Within MS-PBEl, a neutral missing Te atom (site 1 of 2) in rhombohedral Y8Sb3PTe4 (R-3m) (periodic cell with 32 atoms) is found to have a DOS near E_F (about ±0.4 eV) of 0.454 states/eV per atom.

Within hybrid DFT (HSE06), neutral H in an interstitial position in tetragonal Pt4Pd4Bi (I4/mmm) (periodic cell with 27 atoms) is found to have a DOS near E_F (about ±0.4 eV) of 0.641 states/eV per atom.

Cd substituting for Au (site 3 of 4) in monoclinic Pd3Au8 (C2/m) (sublattice concentration 1/24) was studied in DFT (r2SCAN), where its DOS near E_F (about ±0.4 eV) equals 0.294 states/eV per atom.

Within DFT-PBEsol, Ba3AlO5 (I4/mcm) is found to have a DOS near E_F (about ±0.4 eV) of 0.817 states/eV per atom.